Computed values

- Ca3Zn2As4 in C2/m, indium incorporated on the zinc sublattice (InZn), 1-in-8 replacement: mBEEF density of states within about 0.4 eV of the Fermi energy 0.091 states/eV per atom